Calculated properties

## NH2* → NH* + H* on Ru(0001)
r2SCAN+rVV10//rev-vdW-DF2 results
remark: not checked against measurements
Δ_rE for separately adsorbed species: -0.77 eV

## the reaction MoO(OH)Br2* + H* → MoOBr2* + H2O* on Mo(321)
r2SCAN+rVV10//rev-vdW-DF2 results
remark: this method puts whole depositions too far uphill; a pose with a barely broken bond is lower
Δ_rE for separately adsorbed species: 1.33 eV